Computed values

| Formula | Space group | Case | Functional | Result |
|---|---|---|---|---|
| MnP-type palladium monosilicide | - | -2.4% uniaxial strain along [001] | LDA | DOS within ~0.2 eV of EF 0.274 states/eV per atom |
| monoclinic aluminum antimonate | P2_1/c | - | r2SCAN | mean distance d_avg of the 6 nearest atoms from the Al site 1.927 angstrom |